Simulation summary

PBEsol at r2SCAN's lattice run on diamond cubic Si (#227), N(Si)–O(i) pair, charge 0, C1 symmetry, local vibrational mode: the highest of 4, an asymmetric Si-O-Si stretch finished: harmonic wavenumber (64-site cell, one k-point) = 1040 cm-1
PBEsol run on Q³ α-cristobalite SiO2(101) surface (4.9 SiOH nm⁻²), band of the C-N stretch of N bonded to C and Mo (mixed with the skeletal bend at C bonded to three C and N; Mo-N stretch of N bonded to C and Mo; one mode per cell) at the reacting site after the step O-H* + Mo(NtBu)2(NMe2)2 → O-Mo(NtBu)2(NMe2)* + HNMe2, A_cell = 1.6 nm² (remark: such values missed their lab check in r2SCAN+rVV10; the product may have lower forms) finished: harmonic wavenumber = 1258 cm-1